Calculated properties

Compound & Space group & System & Functional & Remark & Result \\
\hline
ordered Sc0.125Al0.875N & Cm & interstitial Ta, an ordered alloy & DD-RSH-CAM & a lower state may be missing; spin-orbit coupling matters here, and is left out; less sure for a partly filled d or f shell; this method missed its lab check & transition level above valence band (+4/+3) 2.32 eV; transition level below conduction band (+4/+3) 3.70 eV; transition level above valence band (+3/+2) 3.32 eV; transition level below conduction band (+3/+2) 2.69 eV; transition level above valence band (+2/+1) 4.05 eV; transition level below conduction band (+2/+1) 1.96 eV \\
cobalt substituting for silicon at the Σ5 (310)[001] symmetric tilt grain boundary in fluorite CoSi2 & - & one antisite atom per 0.89 nm² & r2SCAN & not checked against measurements; the host has moments that may be an artifact; the fracture surfaces are metastable & Rice-Wang change in the work of separation per antisite atom (negative if embrittling) (antisite atom left where the cleavage finds it) -0.33 eV; change in the work of separation per area (antisite atom left where the cleavage finds it) -0.06 J/m²; free-surface segregation energy from a substitutional site in bulk CoSi2 (negative if bound) (antisite atom left where the cleavage finds it) -1.49 eV \\
a-InGaZnO (In:Ga:Zn = 2:1:2) & - & Zn atom (bonded to 6 O at 1.95 to 2.46 Å), defect-free, quenched sample 4 & r2SCAN with semicore states & such values missed their lab check; a learned potential made the glass & quadrupole coupling C_Q of ⁶⁷Zn -26.6 MHz \\
gaseous NiH2 & - & name: nickel dihydride & B2GP-PLYP-D3(BJ)//ωB97X-D3(BJ) & a ground state's spin is unsure & electronic energy of the singlet relative to the triplet -0.54 eV \\
amorphous GaZnO_x (Ga/Zn = 5/1) & - & Ga atom (neighbours O at 1.81, 1.84 and 1.86 Å; nearest metal Ga at 2.84 Å; 1.74 Å from the defect) with the most spin in its sphere at an O vacancy holding one H (charge 0; as H on metal; the missing O was bonded to 3 Ga; nearest metals Ga at 1.6 Å, Ga at 1.7 Å, Ga at 1.9 Å, Zn at 3.2 Å and Ga at 3.3 Å) & LAK on r2SCAN geometries & a learned potential made the glass; this form is never the stable one in HSE06 & net s spin on the atom (in its PAW sphere) 0.087 electrons; net p spin on the atom (in its PAW sphere) 0.096 electrons; net d spin on the atom (in its PAW sphere) 0.009 electrons \\
NH3 on Mo(110) with 4.5 preadsorbed N(CH3)2 per nm² & - & 1.12 nm² cell & optB88-vdW//rev-vdW-DF2 & the same calculation in rev-vdW-DF2 missed its lab check on clean surfaces; the layer rearranges into a higher form than its reference, and a lower one may exist & adsorption energy (negative if bound) -0.57 eV; change in adsorption energy from the clean surface (positive if weaker) 0.55 eV \\
Zn on Mo's site in free-standing monolayer 2H-MoTe2 & - & - & HSE06 & such values missed their lab check & transition level above valence band (+1/0) 0.21 eV; transition level below conduction band (+1/0) 1.36 eV; transition level relative to the vacuum level (+1/0) -5.00 eV; transition level above valence band (0/-1) 0.87 eV; transition level below conduction band (0/-1) 0.70 eV; transition level relative to the vacuum level (0/-1) -4.35 eV \\
dissociative attachment process e + SnClI2 → I + SnClI⁻ in the gas phase & - & - & ωB97M-V//ωB97X-D3(BJ) & not checked against measurements & thermochemical threshold energy at 0 K -0.95 eV \\
alpha-quartz SiO2 & - & complex formed by interstitial H and a Si monovacancy, charge 0, spin 1/2, about C1 symmetry, nucleus: O with 1 O at 1.33 Å and 1 Si at 1.71 Å, part of the defect, 1.33 Å from the atom with the most spin & r2SCAN on HSE06 geometries & in a test radical the isotropic part was over 25% off the all-electron value & isotropic ¹⁷O hyperfine coupling a -39.5 MHz; axial ¹⁷O hyperfine coupling b (A∥ = a + 2b) -50.5 MHz \\
AlH(CH3)2Br* → AlH(CH3)Br* + CH3* step on the Al-terminated (110) facet of γ-TiAl & - & - & harmonic transition-state theory on optB88-vdW//rev-vdW-DF2 & the same calculation in rev-vdW-DF2 missed its lab check on barriers; a bond is so stretched that an adsorbate may be little more than its pieces; further bonds break past the saddle & log10 of the forward rate constant in s⁻¹ (200 °C) 9.9; log10 of the forward rate constant in s⁻¹ (300 °C) 10.4; log10 of the forward rate constant in s⁻¹ (400 °C) 10.8 \\
gas-phase reaction MoO2Br2 + SiH(NH2)3 → MoH(O)(OSi(NH2)3)Br2 & - & second reactant: a molecular model of a hydride on nitride; surface modeled: silicon nitride & transition-state theory with Eckart tunneling on PW6B95-D3(BJ)//ωB97X-D3(BJ) (ωB97X-V for some structures) & not checked against measurements; another of the model's groups binds in the highest saddle, which may lie too low & log10 of the rate constant in cm³ molecule⁻¹ s⁻¹ (100 °C, high-pressure limit) -17.8; log10 of the rate constant in cm³ molecule⁻¹ s⁻¹ (200 °C, high-pressure limit) -17.5; log10 of the rate constant in cm³ molecule⁻¹ s⁻¹ (300 °C, high-pressure limit) -17.3; log10 of the rate constant in cm³ molecule⁻¹ s⁻¹ (400 °C, high-pressure limit) -17.2 \\
gaseous SiBr3I & - & 10 Pa in 100 Pa of N2 & unimolecular rate theory on PBE0-D3(BJ) & the same calculation in ωB97M-V missed its lab check on main-group rates & log10 of an upper bound on the total one-step unimolecular decomposition rate in s⁻¹ (100 °C) -22.4; log10 of an upper bound on the total one-step unimolecular decomposition rate in s⁻¹ (200 °C) -14.7; log10 of an upper bound on the total one-step unimolecular decomposition rate in s⁻¹ (300 °C) -9.8; log10 of an upper bound on the total one-step unimolecular decomposition rate in s⁻¹ (400 °C) -6.5; temperature at which an upper bound on the total one-step unimolecular decomposition rate reaches 0.01 s⁻¹ 620 °C \\